electron-induced heterolytic cleavage of gas-phase SrS into the Sr cation and the S anion
functional: PBE0-D3(BJ)//ωB97X-D3(BJ)
remark: not checked against measurements
0 K thermochemical limit for the reaction: 7.21 eV

Ag (Fm-3m), Sn on Ag's site
functional: LAK + defect scattering theory
residual resistivity increase per at.% of defects, dilute limit: 5.53 μΩ cm per at.%

alpha-quartz silicon(IV) oxide (#154), complex of a magnesium-for-silicon substitution and a nitrogen-for-oxygen substitution (MgSi–NO), charge 0, spin 1/2, about C1 symmetry, nucleus: N with 1 O at 1.34 Å, 1 Si at 1.79 Å and 1 Mg at 2.10 Å, part of the defect and with the most spin
functional: PBEsol on HSE06 geometries
isotropic hyperfine parameter A_iso of ¹⁴N: 19.4 MHz
¹⁴N anisotropic hyperfine constant b (A∥ = a + 2b): 33.9 MHz
C_Q(¹⁴N): -5.88 MHz
spin density integrated over the atom's Voronoi cell: 0.651 electrons

h-boron nitride, oxygen-for-nitrogen substitution (ON), at the measured lattice, charge 0, spin 1/2, about Cs symmetry, nucleus: N with 3 B at 1.44 Å, 3.16 Å from the atom with the most spin
functional: r2SCAN on HSE06 geometries
C_Q(¹⁴N): -0.15 MHz
spin density integrated over the atom's Voronoi cell: 0.043 electrons